{"compound": "Ge/Ga0.8125Al0.1875As heterojunction (substrate: GaAs(110))", "method": "HSE06 + SOC", "hole barrier from Ge into Ga0.8125Al0.1875As [eV]": 0.723, "calculated band gap of Ge [eV]": 0.711, "calculated band gap of Ga0.8125Al0.1875As [eV]": 1.53}
{"compound": "In0.125Al0.3125Ga0.5625As/Ge heterojunction (substrate: Ge(110))", "method": "HSE06 + SOC", "hole barrier from In0.125Al0.3125Ga0.5625As into Ge [eV]": -0.691, "calculated band gap of In0.125Al0.3125Ga0.5625As [eV]": 1.58, "calculated band gap of Ge [eV]": 0.716}